Simulation summary

Ga₃AcSr (Cmcm, no. 63) by r2SCAN → absorption cross section per unit volume of a small sphere in water from 400 to 700 nm 15 μm²/μm³, absorption cross section per unit volume of a small sphere in water from 700 to 1350 nm 5.9 μm²/μm³
Ti2PtSi2 (C2/m) by r2SCAN → absorption cross section per unit volume of a small sphere in water from 400 to 700 nm 14 μm²/μm³, absorption cross section per unit volume of a small sphere in water from 700 to 1350 nm 4.9 μm²/μm³
Al₉Ru₂Ca (P6/mmm, no. 191) by r2SCAN → absorption cross section per unit volume of a small sphere in water from 400 to 700 nm 8.4 μm²/μm³, absorption cross section per unit volume of a small sphere in water from 700 to 1350 nm 3.4 μm²/μm³
SnInLaCa (Pmmm, no. 47) by r2SCAN → absorption cross section per unit volume of a small sphere in water from 400 to 700 nm 20 μm²/μm³, absorption cross section per unit volume of a small sphere in water from 700 to 1350 nm 6.7 μm²/μm³
AlLa₂Ge₂ (C2/m, no. 12) by r2SCAN → absorption cross section per unit volume of a small sphere in water from 400 to 700 nm 14 μm²/μm³, absorption cross section per unit volume of a small sphere in water from 700 to 1350 nm 5.8 μm²/μm³
Ta2TeS3 (Imm2) by r2SCAN+rVV10 → absorption cross section per unit volume of a small sphere in water from 400 to 700 nm 5.8 μm²/μm³, absorption cross section per unit volume of a small sphere in water from 700 to 1350 nm 9.6 μm²/μm³
TiTaVRh (P4mm) by r2SCAN → absorption cross section per unit volume of a small sphere in water from 400 to 700 nm 12 μm²/μm³, absorption cross section per unit volume of a small sphere in water from 700 to 1350 nm 3.9 μm²/μm³
Ga₂Pt₄Ba (P4₂/mnm, no. 136) by r2SCAN → absorption cross section per unit volume of a small sphere in water from 400 to 700 nm 15 μm²/μm³, absorption cross section per unit volume of a small sphere in water from 700 to 1350 nm 4.8 μm²/μm³
Zr4Al2S (C2/m) by r2SCAN → absorption cross section per unit volume of a small sphere in water from 400 to 700 nm 16 μm²/μm³, absorption cross section per unit volume of a small sphere in water from 700 to 1350 nm 6.0 μm²/μm³
Sn₄Pd (Ccce, no. 68) by r2SCAN → absorption cross section per unit volume of a small sphere in water from 400 to 700 nm 8.9 μm²/μm³, absorption cross section per unit volume of a small sphere in water from 700 to 1350 nm 2.8 μm²/μm³
Ga₈Au (I4/mmm, no. 139) by r2SCAN → absorption cross section per unit volume of a small sphere in water from 400 to 700 nm 3.0 μm²/μm³, absorption cross section per unit volume of a small sphere in water from 700 to 1350 nm 0.82 μm²/μm³
AlMg₂Si₂ (P4/mbm, no. 127) by r2SCAN → absorption cross section per unit volume of a small sphere in water from 400 to 700 nm 6.7 μm²/μm³, absorption cross section per unit volume of a small sphere in water from 700 to 1350 nm 6.6 μm²/μm³
Sc3Zr (P-6m2) by r2SCAN → absorption cross section per unit volume of a small sphere in water from 400 to 700 nm 16 μm²/μm³, absorption cross section per unit volume of a small sphere in water from 700 to 1350 nm 5.0 μm²/μm³
Ga₅InAg₆ (C2/m, no. 12) by r2SCAN → absorption cross section per unit volume of a small sphere in water from 400 to 700 nm 7.9 μm²/μm³, absorption cross section per unit volume of a small sphere in water from 700 to 1350 nm 2.6 μm²/μm³
AuSc₂S (Cmcm, no. 63) by r2SCAN → absorption cross section per unit volume of a small sphere in water from 400 to 700 nm 27 μm²/μm³, absorption cross section per unit volume of a small sphere in water from 700 to 1350 nm 8.3 μm²/μm³
La2Rh4Ge3Sb (P-4m2) by r2SCAN → absorption cross section per unit volume of a small sphere in water from 400 to 700 nm 19 μm²/μm³, absorption cross section per unit volume of a small sphere in water from 700 to 1350 nm 6.3 μm²/μm³